Simulation summary

Within HISS, the (001) surface of Ag2TlAsS4 [I222] (12.1 Å film) is found to have an ionization energy of 6.2 eV. Measurements on PtSi (Pnma) find a work function of 5.4 eV (300 K). The (101) surface of PtSi [I4/mcm, #140] (8.0 Å thick film) was studied in MS-PBEl, where its work function equals 4.7 eV. Within hybrid DFT (HSE06), the (010) surface of In3As2Sb [Cmc21] (11.4 Å film) is found to have a calculated smallest direct gap of 1.082 eV. Within hybrid DFT (HSE06), Ca2CuF8 [C2/m, #12] is found to have a net magnetic moment of 0.1 μB/atom.